Calculated properties

According to ωB97M-V//ωB97X-D3(BJ), dissociative ionization of gas-phase Hf(O)H by electron impact to give HfO⁺ + H + 2e⁻ (remark: not checked against measurements) has a thermochemical threshold E$_{th}$(0 K) of 10.15 eV. According to r2SCAN+rVV10, one He atom in trigonally bonded (sp²) a-BN (lowest-energy solute site in one amorphous cell, centred 3.14 Å from the nearest atom of the solute-free host, minimum solute–host separation r(He–B) = 3.14 Å) (remark: not checked against measurements; the glass is a bond-switching model) has a gas insertion energy E$_{ins}$ (w.r.t. the free gas, negative for binding) of -0.05 eV and an E$_{sol}$(with ZPE) − E$_{sol}$(without ZPE) of 0.02 eV. At the LAK on r2SCAN geometries level, a Ga atom (bonded to 4 O; 3.81 Å from the defect) at an O vacancy holding one H (charge -1; as H on metal; the missing O was bonded to 2 Ga and 2 Zn; nearest metals Ga at 1.8 Å, Zn at 2.5 Å, Ga at 2.9 Å, In at 3.3 Å and Zn at 3.5 Å) in amorphous InGaZnO$_{4}$ with a low mass density of 5.24 g cm⁻³ (remark: such values missed their lab check; a learned potential made the glass; it may ionize in a larger cell; metals trap two of the electrons, and in HSE06 such forms are almost never as stable as charge +1; includes a lasting rearrangement of the glass) shows a NQCC C_Q for Ga-71 of 16.8 MHz. At the DD-PBE0 level, oxygen vacancy in amorphous indium–gallium oxide (In:Ga atomic ratio 1:2) (remark: a learned potential made the glass; not checked against measurements; only 15 of 32 sites gave a value; in r2SCAN it would probably ionise first at most sites; a larger cell would probably lower r2SCAN's barrier at most sites) shows a σ(E$_{m}$,min) over sites, single vacancy hop, q = 0 of 0.66 eV. According to DFT (PBEsol), wurtzite ZnO with La on 8.33% of the cation sites and compensating vacancies on 4.17% of the cation sites (stress-free, one quasi-random Zn42La4O48 cell, single domain) (remark: not checked against measurements) has an e33 of 1.20 C/m², an e31 of -0.44 C/m², an e15 of -0.30 C/m² and a substrate-clamped piezoelectric coefficient (e$_{31}$,f) of -1.01 C/m². At the B3LYP-D4/C-PCM level, the first reaction intermediate formed when HCl breaks the In-P bond of InCl$_{2}$(H$_{2}$O)-PH$_{2}$ (a model cluster for InP) in water (3 further explicit waters, etchant at 1 mol/L, its parts already together, a path on which the metal first binds the new group; at this point: with the bond whole and a new group other than water on the metal) shows an interatomic distance r(In-P) for the bond to the departing group of 2.513 Å. According to DFT (PBEsol), Si substituting for Mo at the coincidence interface of tetragonal MoSi2(110) with N-terminated WC-type TaN(0001) (one antisite atom per 0.71 nm², matched at 4:9 surface cells, rotated by 0.1°, TaN strained by 2.8% and 2.5%) (remark: the same calculation in r2SCAN missed its lab check; an idealized interface, with no sites tried inside the TaN; the fracture surfaces are metastable) has a Rice–Wang ΔW$_{sep}$ per antisite atom, antisite on the MoSi$_{2}$ fracture surface (negative = embrittling) of -1.74 eV. According to DD-r2SCAN + one-dimensional multiphonon theory with HSE06 coupling, Rh$_{\mathrm{Ge}}$ in Ge (net magnetization 0 μB (q = +1), 1 μB (q = 0)) (remark: the carrier changes its orbital on the way; from an extrapolated curve; such values missed their lab check badly, and real capture can be far faster) has a direct non-radiative multiphonon capture cross-section for holes at 300 K, defect initially in charge state 0 of 2e-15 cm². According to r2SCAN+rVV10, ClF$_{3}$ adsorbed on the clean α-Al$_{2}$O$_{3}$(0001) surface (coverage 0.73 per nm², reacted: split into F2Cl (on Al) and F (on Al), 1 Cl-F bond opened) (remark: not checked against measurements; other products may be lower) has a reactive chemisorption energy, gas-phase reference (negative = exothermic) of -4.70 eV. At the r2SCAN+rVV10 level, AlCl3 adsorbed on GaN(10-10) whose surface Ga and N atoms each bind a single F and a single H, respectively (undissociated, 1.01 molecules/nm²) (remark: at best metastable, as a reacted form is lower in r2SCAN+rVV10) shows a net charge of the adsorbed species by Bader partitioning of 0.07 e and an adsorption-induced change in vacuum level, ΔE$_{vac}$ of 0.65 eV. At the DD-PBE0 level, one Cl atom replacing one O atom in amorphous In-Ga-Zn oxide (In:Ga:Zn atomic ratio 2:3:1) (at an O position whose bonds measured 1.84 and 1.85 Å to Ga and 2.16 Å to In before the defect was introduced) (remark: a learned potential made the glass; not checked against measurements; one site in one model; the ion has left its site, so it's more like an interstitial near a neutral vacancy) shows a transition level ε(+/−) measured down from the CBM of 0.06 eV. At the HSE06-D3(BJ)//r2SCAN+rVV10 level, the reaction Co* + TMEDA(g) → Co(TMEDA)* (TMEDA = tetramethylethylenediamine) at the added Co atom (originally bonded to 4 Cl) on CoCl$_{2}$(10$\bar{1}$4) with a single extra CoCl$_{2}$ formula unit (1.49 nm² surface cell) (remark: not checked against measurements) shows a reaction energy of the ligand's uptake of -2.58 eV. At the rev-vdW-DF2 level, RhCp(CO)2 adsorbed on Rh(111) precovered with 5.7 NH per nm² (1.57 nm² cell) shows a shortest adsorbate-surface Rh-Rh bond length of 2.70 Å, a d$_{min}$(C–Rh), adsorbate C to surface Rh of 1.95 Å, a longest intra-adsorbate Rh-C bond length of 2.38 Å, a longest C-C bond length in the adsorbate of 1.44 Å and an intra-adsorbate C–O bond length of 1.19 Å. At the harmonic transition-state theory on r2SCAN+rVV10//rev-vdW-DF2 level, the decomposition of chemisorbed or physisorbed CH$_{3}$C(CH)CH$_{2}$ to surface-bound CH$_{2}$C(CH)CH$_{2}$ and H on Al/Rh-terminated RhAl(110) (remark: the same calculation in rev-vdW-DF2 missed its lab check on barriers) shows a log₁₀ of the forward rate constant k$_{f}$ (s⁻¹) at 200 °C of 4.2, a log₁₀ of the forward rate constant k$_{f}$ (s⁻¹) at 300 °C of 5.7, a log₁₀ of the forward rate constant k$_{f}$ (s⁻¹) at 400 °C of 6.7 and a 300 °C reverse rate constant per site at unit coverages, log10(k/s⁻¹) of 8.3. According to ωB97M-V//ωB97X-D3(BJ), the reactant complex of the gas-phase reaction HfCp2Cl2 + SiH(OSiH3)3 → Hf(Si(OSiH3)3)Cp2Cl + HCl (singlet; second reactant: a molecular model of a hydride; surface modeled: silica) (remark: not checked against measurements) has a ΔH(298 K) relative to separated reactants of -30.1 kJ/mol. According to r2SCAN+rVV10, the reaction O-W(NtBu)2(NMe2)* + H2O → O-W(NtBu)2(OH)* + HNMe2 (co-reactant's ligand exchange; following O-H* + W(NtBu)2(NMe2)2 → O-W(NtBu)2(NMe2)* + HNMe2; the grafted W is bonded to one O of the surface) on alpha-cristobalite SiO$_{2}$ (101) surface, single silanol coverage 4.9 /nm² (1.63 nm² surface cell) (remark: not checked against measurements) has a pre-reaction adsorption energy, negative when bound of -0.76 eV, an energy of reaction between isolated reactants and isolated products of 0.07 eV, a reaction energy at the most stable site found, from separated reactants to separated products of -0.03 eV, a reaction energy to the adsorbed product state, referenced to the separated reactants, before desorption of -0.85 eV and a desorption energy E$_{des}$ (gaseous product) of 0.92 eV. At the r2SCAN+rVV10 level, the reaction Ru(tmm)(CO)3 → Ru(tmm)(CO)2* + CO (Ru(tmm)(CO)3 = tricarbonyl(trimethylenemethane)ruthenium) at a full inhibitor layer of bis(dimethylamino)dimethylsilane (bound by SiMe2(NMe2)2 + H* → SiC4H12N* + C2H7N; 1.4 per nm²) on Cu$_{2}$O(100) with 5.6 bridging OH per 100 Å² (model for the native oxide on copper) (1.43 nm² supercell) (remark: not checked against measurements) shows a TS energy relative to separated reactants of 0.91 eV, a surface reaction barrier starting from the adsorbed state of 1.62 eV, a ΔE$_{TS}$, inhibited minus uninhibited surface, each at its best site of 0.45 eV, a reaction energy before product desorption, relative to the separated reactants of 0.68 eV and a ΔE, separated reactants → separated products of 1.05 eV. According to B2GP-PLYP-D3(BJ)//ωB97X-D3(BJ), the gas-phase dissociative electron attachment e⁻ + GaHMe2 → GaHMe + CH3⁻ (remark: not checked against measurements) has a thermochemical threshold E$_{th}$(0 K) of 3.24 eV. According to ωB97X-D3(BJ), gaseous GeCl2(C2H4)⁻ (doublet, anion of: dichloro(ethylene)germanium) has a smallest germanium–chlorine internuclear separation (central atom to ligand) of 2.312 Å, a max. central atom-ligand distance d(Ge-Cl) of 2.326 Å, a smallest germanium–carbon internuclear separation (central atom to ligand) of 2.076 Å, a max. central atom-ligand distance d(Ge-C) of 2.907 Å, a smallest C2H4-Ge-Cl angle of 89 degrees and a largest C2H4-Ge-Cl angle of 109 degrees. At the RPBE on r2SCAN geometries level, interstitially incorporated Cu in amorphous Ru$_{70}$Ta$_{30}$ (relaxed from the largest voids, site-averaged) (remark: the same calculation in r2SCAN missed its lab check; a learned potential made the glass; single hops understate the barrier to diffusion) shows a single-hop diffusion barrier, easiest hop of 1.30 eV. At the RPBE//r2SCAN+rVV10 level, the reaction iPrOH → OiPr* + H* (by O-H scission; iPrOH = isopropanol) on bare W(110) slab (1.13 nm² supercell) (remark: not checked against measurements) shows a ΔE$_{rxn}$ (separated reactants → adsorbed products, surface annealed) of -1.38 eV. According to scalar-relativistic r2SCAN, the isolated neutral Cu–W diatomic system (lowest state found, E(AB) − E(A) − E(B)) (remark: not checked against measurements) has a pair interaction energy at an interatomic distance of 0.35 Å of 7595.8 eV, a pair interaction energy at an interatomic distance of 0.4 Å of 5113.7 eV, a pair interaction energy at an interatomic distance of 0.45 Å of 3568.0 eV, a pair interaction energy at an interatomic distance of 0.5 Å of 2557.7 eV, a pair interaction energy at an interatomic distance of 0.6 Å of 1363.7 eV and a pair interaction energy at an interatomic distance of 0.7 Å of 737.0 eV. According to PBE0-D3(BJ)//ωB97X-D3(BJ), the gas-phase reaction Si(CH3)3(OCH3) + Si(NH2)(OSiH3)3 → Si(CH3)3(NH2) + Si(OCH3)(OSiH3)3 (second reactant: a molecular model of an amino group on oxide; surface modeled: silicon oxynitride) (remark: not checked against measurements) has a Δ‡H at 298 K (singlet PES, referenced to separated reactants) of 72.1 kJ/mol. At the optB88-vdW//r2SCAN+rVV10 level, the reaction Cl* + Si2H6 → H* + SiH2(SiH3)Cl on Si0.5Ge0.5(100)-(2×1), with one Cl on each dimer atom (1.22 nm² cell) (remark: r2SCAN+rVV10 missed its lab check on barriers; a lower path may exist; a lower, reacted state exists; one random arrangement of the alloy) shows a surface reaction barrier starting from the adsorbed state of 1.35 eV. According to DFT (PBEsol), Lu-substituted GaN in the layered hexagonal phase, kept flat, with Lu at 16.7% cation-site occupancy (0% biaxial strain relative to the wurtzite phase's (0001) plane, one Ga$_{40}$Lu$_{8}$N$_{48}$ SQS cell) (remark: not checked against measurements) has an energy relative to the wurtzite film of 431.2 meV per formula unit. According to RPBE//rev-vdW-DF2, the surface reaction CHC(O)O_ads → CO$_{2}$_ads + CH_ads over Ir(111) has an energy barrier for the surface reaction from the adsorbed initial state of 0.65 eV. According to r2SCAN+rVV10, Pt grown pseudomorphically on Nb(110) (remark: this method missed its lab check on wetting) has an energy per atom to add ML 1, referenced to strain-free bulk metal (negative if wetting) of -1.09 eV, an energy per atom to add ML 2, referenced to strain-free bulk metal of 0.43 eV, an energy per atom to add ML 3, referenced to strain-free bulk metal of 0.21 eV, an areal energy cost of depositing the first monolayer from the bulk metal (negative if favorable) of -2.28 J m⁻², a per-atom atomization energy of the first adsorbed monolayer, to free atoms and the bare substrate of 7.20 eV and an energy of the substrate-capped first monolayer relative to the uncapped overlayer, per film atom of 0.43 eV. According to scalar-relativistic CCSD(T), an isolated pair of neutral Cr and Te atoms (lowest electronic state found, spin-unrestricted) (remark: unlike r2SCAN's) has a twice the total spin projection (2S_z) at 1.5 Å of 4. According to transition-state theory on PBEsol with r2SCAN+rVV10's prefactor, a single Cu adatom at an A step (with a square microfacet), with Ag in every second site of its edge, of Cu(111) (remark: the same calculation in r2SCAN+rVV10 missed its lab check on barriers; the added element's arrangement is assumed) has a per-path rate constant for interlayer hopping down the step at 25 °C of 0.12 s⁻¹, a per-path rate constant for interlayer hopping down the step at 100 °C of 58 s⁻¹, a per-path rate constant for interlayer hopping down the step at 250 °C of 66000 s⁻¹ and a per-path rate constant for interlayer hopping down the step at 400 °C of 3.3e+06 s⁻¹. According to CCSD(T)//PBE0-D3(BJ), the gas-phase reaction LiCp + H2O → Li(OH) + CpH (remark: not checked against measurements; the saddle lies below the separated products; the barrier from the reactants' complex may be much higher) has an enthalpy of activation at 298 K (one step, relative to separated reactants) of 38.2 kJ/mol. According to r2SCAN+rVV10, a free-standing (101) film of 8 cation layers cut from polar orthorhombic (Pca21) ZrO2 (polar axis c, in-plane lattice relaxed, with areas as cut, with 1 × (OH⁻ added on the positive face and H⁺ added on the negative face) per 37 Å² cell) (remark: not checked against measurements) has a layer-resolved ECoN, cation layer 7 from the positive (P+) polar surface of 6.3 and a layer-resolved ECoN, cation layer 8 from the positive (P+) polar surface of 5.1. At the rev-vdW-DF2 level, CH$_{3}$CH$_{2}$I* dissociation to C$_{2}$H$_{5}$* + I* at the (111) surface of nickel (remark: not checked against measurements) shows a Δ$_{r}$E for separately adsorbed species of -1.13 eV.